DFT results

r2SCAN gives an O atom (bonded to 2 In and 1 Ga; to 2 In, 1 Ga and 1 Zn without the defect; 3.26 Å from the defect) at interstitial H (charge -1; as a hydroxyl; nearest metals Zn at 2.3 Å, Ga at 2.3 Å, In at 2.6 Å, In at 2.8 Å and In at 2.8 Å) in amorphous InGaZnO4 with a low mass density of 4.75 g cm⁻³ (remark: not checked against measurements; a learned potential made the glass; it may ionize in a larger cell; metals trap two of the electrons, and in HSE06 such forms are almost never as stable as charge +1; includes a lasting rearrangement of the glass; without the cell's charged background, about 0.2 eV higher per unit of positive charge; with the core hole its sign may differ) an initial-state oxygen 1s core-electron binding energy minus its mean value in the film without defects of -0.14 eV and an initial-state O 1s core-level shift (CLS) from the same atom's binding energy in the pristine structure of -0.28 eV.